First-principles data

H-terminated Ge(111) (one H per surface Ge atom), ordered monolayer of the alkyne C14H26 (Ge-H* + R-C≡CH → Ge-CH=CHR*, R = dodecyl), 4.81 molecules per nm², 2 per cell; BEEF-vdW on rev-vdW-DF2 geometries (remark: this kind of calculation missed its lab check; such changes were mostly too negative); work function change upon coating (vacuum level shift, no band bending): -1.10 eV
non-crystalline In-Ga oxide of metal composition In:Ga = 1:5, Ga atom (bonded to 4 O at 1.77 to 1.88 Å), defect-free, quenched sample 4; LAK on r²SCAN geometries (remark: such values missed their lab check; a learned potential made the glass); ⁷¹Ga quadrupole coupling C_Q (eQV_zz/h): -16.2 MHz
m-HfO2(-111) bearing 2.3 nm⁻² terminal and 2.3 nm⁻² bridging OH, then with F substituted for OH at 3.1 nm⁻², recoil ejection of HfF from the surface, kick along the outward normal to the group HfF as a whole with ligands that it shared with its neighbours, which has 6 Hf-O and 1 F-Hf bonds to the surface and whose Hf lies 2.66 Å below the highest atom, 1.31 nm² cell at 0 K, one trajectory after a recoil of 22.49 eV, the departing fragment being the kicked atoms with any ligands that hung on them, less any that have broken away; r²SCAN molecular dynamics (remark: may be off, as the trajectory didn't conserve energy well); kinetic energy of the departing fragment along the surface normal at t = 11.8 fs: 20.35 eV; kinetic energy of the departing fragment along the surface normal at t = 23.8 fs: 17.10 eV; kinetic energy of the departing fragment along the surface normal at t = 35.8 fs: 14.31 eV; kinetic energy of the departing fragment along the surface normal at t = 49.3 fs: 11.83 eV; kinetic energy of the departing fragment along the surface normal at t = 65.8 fs: 9.95 eV; kinetic energy of the departing fragment along the surface normal at t = 82.3 fs: 8.56 eV
InAlP2 (P-4m2) with O on 6.25% of the P sites (1.4×10²¹ cm⁻³), ordered alloy, periodic array of neutral dopants, at the undoped r2SCAN lattice, no spin-orbit coupling; HSE06 on r²SCAN geometries (remark: not checked against measurements); computed energy gap of the pure host crystal: 2.265 eV
ordered Mg0.25Zn0.75Se (space group P-43m), substitutional rhenium on the zinc site (Re_Zn), an ordered alloy; r²SCAN with HSE06 band edges + a polaron self-interaction correction (remark: spin-orbit coupling matters here, and is left out; less sure for a partly filled d or f shell; a charge may not be stable; the host's gap may be too narrow); charge-state transition level (1+/0) referenced to the VBM: 1.90 eV; charge-state transition level (1+/0) under the CBM: 0.74 eV
an extra O atom in amorphous W64B20N16, mean over cells, no tunneling; PBEsol + harmonic transition-state theory on rescaled r²SCAN geometries and vibrations (remark: not checked against measurements; a most stable site has a host atom moved to another place, and a lower one may have been missed; an unconverged hop may be higher; for H in metallic glasses such barriers are mostly above the measured ones; a learned potential made the glass; may be off by several orders of magnitude); log₁₀(D/m² s⁻¹) at 25 °C: -45.7; log₁₀(D/m² s⁻¹) at 100 °C: -37.9; log₁₀(D/m² s⁻¹) at 400 °C: -24.0
zircon (ZrSiO4), phosphorus–phosphorus complex (P_Si–P_Si), in its lowest form at each charge; HSE (remark: not checked against measurements); minimum principal component of the elastic dipole tensor for q = 0 (positive = expansive): 3.4 eV; P2 (q = 0), elastic dipole tensor eigenvalue with P1 ≤ P2 ≤ P3 (positive for expansion): 4.1 eV; maximum eigenvalue of the elastic dipole tensor Pij for q = 0 (positive = expansive): 7.7 eV
rhombohedral YOF (space group R-3m), substitutional nickel on the yttrium site (Ni_Y); HSE (remark: this method missed its lab check on levels); ZPL energy for electron capture by the 0 charge state: 4.63 eV; dFC (electron capture, initial charge state 0): 1.55 eV; average phonon energy for electron capture in charge state 0: 67 meV; Huang–Rhys factor (lower bound) for electron capture in the 0 charge state: 23.0; classical activation energy for non-radiative electron capture by a centre of charge 0: 1.52 eV; Eem (radiative e⁻ capture, initial charge 0): 3.07 eV
amorphous InGaZnO_x (In/Ga/Zn molar ratio 5/1/6), O atom (bonded to 2 In and 2 Zn; to 2 In and 1 Zn without the defect; 3.29 Å from the defect) at an O vacancy with one H 2.5 Å away (charge -1; as H on metal; the missing O was bonded to 3 In; the metals nearest to the vacant site are In at 1.9 Å, In at 2.2 Å, In at 2.4 Å, In at 2.5 Å and Ga at 3.6 Å); r²SCAN (remark: such values missed their lab check; a learned potential made the glass; it may ionize in a larger cell; metals trap two of the electrons, and in HSE06 such forms are almost never as stable as charge +1; includes a lasting rearrangement of the glass); C_Q (e²qQ/h) of ¹⁷O: 3.97 MHz; electric field gradient asymmetry parameter: 0.16
HfOF2 in the amorphous phase, reaction Hf(HCOO)3* + F* + HCOOH(g) → Hf(HCOO)4* + HF(g) at a top Hf atom (originally bonded to 6 F), 1.39 nm² cell; RPBE//r²SCAN+rVV10 (remark: not checked against measurements; one site of one small amorphous model); energy change on ligand uptake: 0.80 eV
bare Ir(111), C atom (in a molecule with no bond to the surface; bonded to H, N and 2 C; one of 2 alike) of intact adsorbed SiH3(NiPr2), coverage 0.98 per nm²; PBEsol ΔSCF on r²SCAN+rVV10 geometries (remark: its lab check passed, but had no case like this; at best metastable, as a reacted form is lower); C 1s BE (vs. EF, one-point calibration to experiment): 284.63 eV
freestanding (101)-oriented Hf0.5Zr0.5O2 thin film 8 cation layers thick, cut from the ferroelectric orthorhombic Pca2_1 phase, polar axis c, Hf and Zr in alternate planes, with 1 HF taken up on each face per 37 Å² cell; r²SCAN+rVV10 (remark: not checked against measurements; it may have no barrier to the lower form; only metastable); ⟨q_Bader⟩ of cations in cation layer 7 (numbered from the surface that P points to): 2.66 e; ⟨q_Bader⟩ of cations in cation layer 8 (numbered from the surface that P points to): 2.66 e